Computed values

| Formula | Symmetry | System | lab value | Theory | Remark | Magnetic moment [μ_B/atom] |
|---|---|---|---|---|---|---|
| V2IrC2 | Cmcm | - | - | DFT (PBE) | - | 0.00 |
| Bi2FeAlO6 | R3 | uniaxial [0001] strain of +3%, laterally clamped | - | PW91 | - | 0.50 |
| Na13LiMn2O9 | P3 | - | - | DFT (r2SCAN) | - | 0.40 |
| Li2FeHfF8 | I-4 | - | - | DFT (r2SCAN) | - | 0.33 |
| Eu4HfAl15 | R-3m | - | - | PBE+U | - | 0.00 |
| CeAg2Si2 | I4/mmm | - | - | DFT (PBEsol) | - | 0.12 |
| L11 PtCo | - | - | PtCo (tetragonal, P4/mmm): saturation moment per atom 1.18 μB (low temperature) | WC | - | 1.07 |
| CoCuAl2 | P4/mmm | +1.5% [100] uniaxial strain | - | AM05 | - | 0.07 |
| Ni3As4O6F6 | I-43m | - | - | DFT (r2SCAN) | - | 0.10 |
| CsVBr3 | P63/mmc | +3% biaxial strain in the (10-10) plane | - | RPBE | not the ground state | 0.60 |
| Co3Sn2O8 | P21/c | - | - | PBE+U | - | 0.69 |
| FeNiO2 | P4/mmm | biaxial ε_∥ = -1.5%, (001) plane | - | r2SCAN+rVV10 | - | 1.50 |